Formula; Space group; Case; Theory; Result
WTaS2Se2; No. 156; +1% biaxial strain in the (0001) plane; DFT-LDA; computed electronic band gap 0.00 eV
TiZrO4; No. 119; +3% uniaxial strain along [001]; rigid-ion Morse (force field); volume per atom 13.1 Å3/atom
Be4I5Br3; No. 1; -; r2SCAN+D3(BJ); electron effective mass m* 0.87 m_0
Hf2SrBaO6; No. 123; at 3 GPa; GGA-PBE; computed minimum direct energy gap 3.937 eV